First-principles data

* the reaction SiH3F* → SiH2F* + H* on Mo(111): harmonic transition-state theory on r2SCAN+rVV10//rev-vdW-DF2 (remark: the same calculation in rev-vdW-DF2 missed its lab check on barriers; it probably has a faster way to split) log10 of the forward rate constant in s⁻¹ at 200 °C 12.6, log10 of the forward rate constant in s⁻¹ at 300 °C 12.7, log10 of the forward rate constant in s⁻¹ at 400 °C 12.7, log10(k_rev/s⁻¹) at 300 °C, per site at unit coverages -2.7, common logarithm of the reaction probability per molecule striking the surface from the gas at 300 °C 0.0
* interstitial H in amorphous In-Ga-Zn oxide (In:Ga:Zn = 1:4:1), mean over sites: HISS (remark: a learned potential made the glass; not checked against measurements; some of its traps are shallow in r2SCAN, and may ionise in a larger cell) (+1/-1) level's depth below the conduction band minimum -0.02 eV, depth of the ε(+1/-1) transition level below the CBM, after any downhill hop at each charge -0.04 eV
* H-covered Si(100)-p(2×1) with all dimers doubly occupied (one H per dimer Si), surface Si atom (bonded to 3 Si, and to O of the adsorbate; level with the adsorbate-free surface's top heavy atom) beside reacted acetone (turned into C3H7O (with H from the slab, on Si)), surface concentration Γ = 0.85 nm⁻²: HSE06 ΔSCF on r2SCAN+rVV10 geometries (remark: other products may be lower) Si 2p3/2 XPS peak position on a binding-energy scale zeroed at the adsorbate-free surface's vacuum level and calibrated with one measured line 104.73 eV, silicon 2p3/2 core-electron binding energy shift (ΔCEBE) from the same level in the substrate 0.82 eV
* short-circuited Fe/BaTiO3/Fe heterostructure (tetragonal P4mm film, all layers (001)-oriented), film: 17 cation layers, termination: BaO, electrodes: Fe (bcc) strained to the film, model: abrupt single-domain: LDA on r2SCAN+rVV10 geometries (remark: the same calculation in HSE06 missed its lab check; sensitive to the k-mesh; carriers spilled into the film in r2SCAN+rVV10, so barriers and fields reflect a pinned band edge, not the interface) n-type Schottky barrier with polarisation pointing away from the interface -0.23 eV, n-type Schottky barrier with polarisation pointing towards the interface -0.24 eV, Φ_p (P pointing away from the interface) 1.98 eV, φ_Bp at the interface where P points from the film into the electrode 2.00 eV
* one Cl atom replacing one Si atom 4.4 Å under the Si-terminated (112) face of WSi2 in its tetragonal form: BEEF-vdW on rescaled rev-vdW-DF2 geometries (remark: the same calculation in rev-vdW-DF2 missed its lab check on pure metals) substitutional formation energy E_f (μ_Cl from gaseous HCl minus 1/2 H2, μ_Si from bulk solid Si) 4.28 eV
* monoclinic HfO2 (-111), hydroxylated to 2.3 terminal and 2.3 bridging OH per nm², with 3.1 HF adsorbed per nm², reaction HF(g) → HF(surface, split or whole), lateral cell area of 1.31 nm²: HSE06//r2SCAN+rVV10 (remark: not checked against measurements) mean differential reaction energy over the range from zero to this coverage -1.59 eV, interval-averaged reaction energy (coverage from 1.5/nm² to the current coverage) -1.52 eV
* bare Cu(111), Cl atom (in Cl3MoO; bonded to Mo, and to Cu of the surface) of reacted MoOCl4 (split into Cl3MoO (on Cu) and Cl (on Cu)), coverage 1.14 per nm²: RPBE ΔSCF on r2SCAN+rVV10 geometries (remark: not checked against measurements; other products may be lower) Cl 2p3/2 binding energy shift relative to Cl bonded to Mo in gas-phase MoOCl4 (work function of the adsorbate-free surface added) -2.66 eV
* reaction Ru(C2H5)Cp(CO)2* → Ru(C2H4)Cp(CO)2* + H* on Ru(10-11): harmonic transition-state theory on rev-vdW-DF2 (remark: this method missed its lab check on barriers) log10 of the forward rate constant in s⁻¹ at 200 °C 8.3, log10 of the forward rate constant in s⁻¹ at 300 °C 9.1, log10 of the forward rate constant in s⁻¹ at 400 °C 9.6, common logarithm of the reaction probability per molecule striking the surface from the gas at 300 °C 0.0
* α-quartz SiO2(0001) with 9.7 geminal silanols per nm², C atom (in C11H25HfN3; bonded to H, 2 C and Hf; one of 5 alike) of reacted HfCp(NMe2)3 (turned into C11H25HfN3 (with H2 from the slab, on O)), coverage 0.70 per nm²: HSE06 ΔSCF on r2SCAN+rVV10 geometries (remark: not checked against measurements; other products may be lower) C 1s BE shift from gas-phase CpHf(NMe2)3 (reference atom: C bonded to H, 2 C and Hf) 1.05 eV
* C54 TiSi2(001) / one sheet of graphene / C54 TiSi2(001) junction, listed from the bottom up, matched at 1:4:1 surface cells, strained by up to 1.8%, each crystal's close-packed rows turned from the last one's by 29° then 29°, with a the shortest axis and c the longest, taking the sheet's zigzag rows: r2SCAN+rVV10 (remark: an idealized interface) interlayer spacing (between the lower TiSi2 and the graphene) 3.04 Å, shortest Si-C distance (between the lower TiSi2 and the graphene) 3.19 Å, shortest Ti-C distance (between the lower TiSi2 and the graphene) 3.00 Å
* a-InGaZnO4 (low density, 5.53 g/cc), Zn atom (bonded to 4 O; 3.45 Å from the defect) at an O vacancy (charge 0; the missing O was bonded to 2 In, 1 Ga and 1 Zn; nearest metals Ga at 1.4 Å, Zn at 1.6 Å, In at 2.5 Å, In at 2.9 Å and Ga at 3.1 Å): HSE06 on r2SCAN geometries (remark: such values missed their lab check; a learned potential made the glass; the sign means little, as η is near 1) ⁶⁷Zn NQCC (C_Q) 20.6 MHz
* a 5-atom W cluster on Ir(111), lowest form found, unreacted with the surface: RPBE (remark: the same calculation in r2SCAN+rVV10 missed its lab check) binding energy per atom relative to isolated adatoms (positive = bound) 0.28 eV, reaction energy for cluster(N) → cluster(N−1) + isolated adatom, all adsorbed 0.64 eV, formation energy per atom relative to the bulk metal 1.25 eV, average binding energy per atom of the supported cluster, free-atom reference (positive = bound) 6.41 eV, fragmentation energy into adsorbed clusters of 3 and 2 atoms 1.07 eV
* alpha-alumina in R-3c, complex formed by a Cl-for-O substitution and a Cl-for-O substitution, charge +2, atom: O with 3 Al at 1.78 to 1.90 Å, 2.2 Å from the defect: HSE06 ΔSCF on r2SCAN geometries (remark: such values missed their lab check) O 1s core-level binding energy shift from the defect-free crystal -0.43 eV
* reaction Co(iPr-dad)2* → Co(iPr-dad)* + iPr-dad* on Si-terminated CoSi2(111), iPr-dad: 1,4-diisopropyl-1,4-diazabutadiene: rev-vdW-DF2 (remark: DFT didn't follow the whole path) d(Co–N) at the transition state for the bond being cleaved 2.94 Å, imaginary frequency of the transition state (magnitude, rigid slab) 70 cm-1, net Bader charge on the adsorbate in the activated complex 0.35 e, zero-point energy correction to the forward activation energy -0.07 eV
* the first transition state in the aqueous cleavage of the In-P bond of InCl2(H2O)-PH2 (a cluster model of InP) by H3PO4, 3 further explicit waters, etchant at 1 mol/L, a path on which the metal first binds the new group; at this point: In-O forms: ωB97M-V/SMD//B3LYP-D4 In(central)–P(leaving) Wiberg index 0.93, net atomic charge of the indium centre from intrinsic atomic orbitals 1.07 e, IAO-derived partial atomic charge on the P being displaced -0.22 e, Wiberg index for the partially formed In-O bond 0.14
* free-standing (100) slab of tetragonal (P42/nmc) ZrO2 with 8 cation layers, ε_∥ = -3% (biaxial), both faces clean, (hkl) in the 3.6 × 3.6 × 5.2 Å setting: r2SCAN+rVV10 (remark: not checked against measurements; the film left that phase as it relaxed, and what it became depends on the search) effective coordination number (ECoN) of cation layer 1, counted from the surface (average of the two surfaces) 5.5, effective coordination number (ECoN) of cation layer 2, counted from the surface (average of the two surfaces) 6.5, effective coordination number (ECoN) of cation layer 3, counted from the surface (average of the two surfaces) 6.6, effective coordination number (ECoN) of cation layer 4, counted from the surface (average of the two surfaces) 6.6
* amorphous phase of In-Ga-Zn-O with 3:1:2 cation stoichiometry, O vacancy holding one H (charge 0; as H on metal; the missing O was bonded to 3 In and 1 Ga; nearest metals In at 2.0 Å, Ga at 2.1 Å, In at 2.2 Å, In at 2.3 Å and Zn at 3.2 Å): LAK on r2SCAN geometries (remark: not checked against measurements; a learned potential made the glass; it may ionize in a larger cell; this form is never the stable one in HSE06) square root of the second central moment of the full EPR spectrum due to In, Ga and H hyperfine interactions 314.7 mT, square root of the second central moment of the full EPR spectrum due to In, Ga and H hyperfine interactions without the nucleus contributing most 207.8 mT, normalized participation ratio of the spin density (~170-atom cell) 0.055
* indium zinc oxide (amorphous, 1 In per 2 Zn), O atom (bonded to 3 In and 1 Zn at 1.99 to 2.17 Å), no defects, quench #1: r2SCAN with semicore states (remark: such values missed their lab check; a learned potential made the glass) electric quadrupole coupling constant C_Q of the O-17 nucleus 2.15 MHz
* gas-phase dissociation BCl2(NEt2)⁻ → BCl(NEt2)⁻ + Cl: ωB97M-V//ωB97X-D3(BJ) (remark: not checked against measurements; the ion is at best metastable; a dipole-bound anion wouldn't show in this basis) D(0 K) 3.84 eV
* aqueous cleavage of the Ge-O bond of GeH2(GeH3)-OH (a cluster model of germanium) by F⁻, 3 added explicit waters, c(etchant) = 1 mol/L, along the associative path: ωB97M-V/SMD//B3LYP-D4 (remark: this method missed its lab check; rough, as its top isn't a saddle) gas-phase electronic energy component of the Gibbs free energy of activation at 25 °C 0.7 kJ mol⁻¹, implicit solvation contribution to the free energy barrier at 25 °C 29.9 kJ mol⁻¹, zero-point component ΔE_ZPE of the Gibbs activation energy at 25 °C 0.1 kJ mol⁻¹, thermal contribution to the activation enthalpy (excluding zero-point energy) at 25 °C 0.9 kJ mol⁻¹, entropic barrier −TΔS‡ at 25 °C 47.9 kJ mol⁻¹
* amorphous phase of In-Ga-Zn-O with 5:1:6 cation stoichiometry, O atom (bonded to 1 In and 3 Zn; 2.91 Å from the defect) at an O vacancy holding one H (charge -1; as H on metal; the missing O was bonded to 1 In and 3 Zn; nearest metals Zn at 1.6 Å, Zn at 1.8 Å, In at 2.0 Å, Zn at 2.2 Å and Zn at 3.1 Å): LAK on r2SCAN geometries (remark: such values missed their lab check; a learned potential made the glass; it may ionize in a larger cell; metals trap two of the electrons, and in HSE06 such forms are almost never as stable as charge +1) electric quadrupole coupling constant C_Q of the O-17 nucleus 2.56 MHz
* gallium zinc oxide (amorphous, 2 Ga per 1 Zn), Ga atom (bonded to 5 O; 3.28 Å from the defect) at an O vacancy holding two H (charge 0; as two H on metals; the missing O was bonded to 3 Ga; nearest metals Ga at 1.9 Å, Ga at 2.0 Å, Ga at 2.4 Å, Ga at 3.3 Å and Ga at 3.4 Å): DFT-r2SCAN (remark: not checked against measurements; a learned potential made the glass; with the core hole its sign may differ) initial-state Ga 1s core-level shift (CLS) from the mean Ga binding energy in the defect-free film 0.02 eV, initial-state ΔBE(Ga 1s) vs. the same atom without the defect -0.02 eV
* a single O adatom on W(110): transition-state theory on r2SCAN+rVV10 (remark: this method missed its lab check on barriers) single-path hopping rate in the most favourable direction at 25 °C 820 s⁻¹, single-path hopping rate in the most favourable direction at 100 °C 82000 s⁻¹, single-path hopping rate in the most favourable direction at 250 °C 1.6e+07 s⁻¹, single-path hopping rate in the most favourable direction at 400 °C 2.9e+08 s⁻¹
* gas-phase reaction Ta(NtBu)(NEt2)3 + H2 → Ta(NtBu)H(NEt2)2 + HNEt2: transition-state theory on ωB97M(2)//PBE0-D3(BJ) (remark: not checked against measurements) log10 k_eff (s⁻¹) per molecule at 100 Pa co-reactant pressure and 200 °C -8.6, log10 k_eff (s⁻¹) per molecule at 100 Pa co-reactant pressure and 300 °C -6.5, log10 k_eff (s⁻¹) per molecule at 100 Pa co-reactant pressure and 400 °C -5.0